Relaxed structures from a DFT study of the gas-phase protolysis Al(CH3O)Cl2 + CH3OH → Al(CH3O)2Cl + HCl

They can include metastable forms and fragments. Learned potentials proposed many of the starting structures.

The reactants' complex (1 Al, 2 C, 2 Cl, 7 H and 2 O atoms, singlet), relaxed in ωB97X-D3(BJ):
14
pbc="F F F"
Al 0.6 0.055 0.525
C 1.564 1.739 -1.53
H 1.105 2.247 -2.396
H 2.211 2.472 -1.014
H 2.206 0.925 -1.915
O 0.557 1.255 -0.675
Cl 0.837 0.522 2.568
Cl 1.51 -1.78 -0.031
C -1.835 -1.526 1.01
H -1.437 -1.576 2.031
H -1.526 -2.415 0.443
H -2.928 -1.424 1.037
O -1.265 -0.335 0.419
H -1.599 -0.161 -0.473
